Simulation summary

HSE predicts that Na2ZnSiSe4 (I-4, tetragonal) has a calculated lowest direct bandgap of 3.288 eV.
DD-r2SCANH gives wurtzite-stannite Cu2CdSiS4 (pressure: 7.5 GPa) a calculated lowest direct bandgap of 2.837 eV. In the lab, Cu2CdSiS4 (orthorhombic, Pmn21) at ambient pressure shows a band gap of 2.45 eV.
GGA-PBEsol gives Be2Zn3S4Se (I-4m2, tetragonal) a calculated lowest direct bandgap of 2.715 eV.
HSE predicts that MgCd3S3Se (P3m1, trigonal) (+2.4% (0001) biaxial strain, out-of-plane dimension fixed) has a calculated lowest direct bandgap of 2.001 eV.
DD-RSH-CAM gives BeZn3O4 (P-4m2, tetragonal) a calculated lowest direct bandgap of 4.711 eV.
CAM-B3LYP predicts that HfSn2GeO8 (Pmmm, orthorhombic) has a calculated lowest direct bandgap of 6.236 eV.
rev-vdW-DF2 gives NaY2AgSe4 (P2/m, monoclinic) (uniaxial strain ε = -3% along [010]) a calculated lowest direct bandgap of 1.683 eV.
GGA-PBEsol predicts that delafossite CuInO2 (shear strain of +3.6% between the [0001] and [1-100] directions) has a calculated lowest direct bandgap of 0.701 eV.
AM05 predicts that MgZnPt2O6 (R3, rhombohedral) has a calculated lowest direct bandgap of 1.068 eV.
mTASK predicts that Cd2Mg5O7 (R3m, rhombohedral) has a calculated lowest direct bandgap of 2.545 eV.
B3PW91 gives CdSiPBi (I212121) (remark: doubtful: the run may have ended in a false, metastable or unconverged electronic or spin state) a calculated lowest direct bandgap of 0.146 eV.
r2SCAN0+SOC predicts that MgHgZn2Te4 (R3m, rhombohedral) has a calculated lowest direct bandgap of 1.845 eV.
HSE gives CsLiPdF6 (P312, trigonal) a calculated lowest direct bandgap of 4.748 eV.
rSCAN predicts that Cu2ZnHfS4 (I-42m, tetragonal) has a calculated lowest direct bandgap of 1.480 eV.
evGW@r2SCAN gives Al5As2Bi3 (R3m, rhombohedral) (keeping the Al5As2Sb3 lattice) a calculated lowest direct bandgap of 0.875 eV.
TM gives K2Pb2Se3 (C2/m, monoclinic) a calculated lowest direct bandgap of 1.193 eV.
revM11 predicts that ZnCN2 (I-42d, tetragonal) has a calculated lowest direct bandgap of 10.48 eV.
r²SCAN gives InAl3AsBi3 (Amm2, orthorhombic) (keeping the InAl3AsSb3 lattice) a calculated lowest direct bandgap of 0.153 eV.
r²SCAN predicts that HgZn2SeTe2 (Imm2, orthorhombic) has a calculated lowest direct bandgap of 0.776 eV.
HLE17 predicts that CdGaAsS (R3m, rhombohedral) (-1% (0001) biaxial strain) has a calculated lowest direct bandgap of 0.986 eV.
r2SCANh gives Ba2Nb2O7 (C2/m) (at 4 GPa) a calculated lowest direct bandgap of 5.231 eV.
PBE0 gives Ga5PAsSb3 (R3m, rhombohedral) a calculated lowest direct bandgap of 0.644 eV.
DFT-LDA predicts that Sr5CaO6 (C2/m, monoclinic) has a calculated lowest direct bandgap of 3.232 eV.
optB88-vdW predicts that Cu2O (Pn-3m) (+0.75% uniaxial strain along [111]) has a calculated lowest direct bandgap of 0.498 eV. As measured, unstrained Cu2O (cuprite, Pn-3m) has a band gap of 2.2 eV.
r2SCAN+rVV10+SOC predicts that Cd3HgS2Se2 (R3m, rhombohedral) (+2% (10-10) biaxial strain) has a calculated lowest direct bandgap of 0.385 eV.
r2SCAN+D3(BJ) gives AsFCl2 (Cm, monoclinic) (pressure: 6 GPa) a calculated lowest direct bandgap of 3.619 eV.
HSE gives BaCaZnTe3 (Cmcm, orthorhombic) (shear strain of +4.5% between the [001] and [100] directions) a calculated lowest direct bandgap of 2.313 eV.
HSE gives InAlMo2O8 (P-3m1, trigonal) a calculated lowest direct bandgap of 4.181 eV.
GGA-PBEsol gives Mg3BN3 (P4/mmm) (+1% biaxial strain in the (001) plane) (remark: doubtful: the gap is so narrow that the bands may be crossed or inverted) a calculated lowest direct bandgap of 0.319 eV.
HSEsol gives SnSi11 (P-4m2, tetragonal) a calculated lowest direct bandgap of 0.819 eV.
B1WC predicts that SnSi3 (Pmmn, orthorhombic) has a calculated lowest direct bandgap of 1.115 eV.
HISS gives TiMnRhGe (F-43m, cubic) (-0.8% (001) biaxial strain) a calculated lowest direct bandgap of 2.045 eV, a strain energy Es of 2.361 meV/atom and an average in-plane normal stress (+ tensile, − compressive) of -3.695 GPa.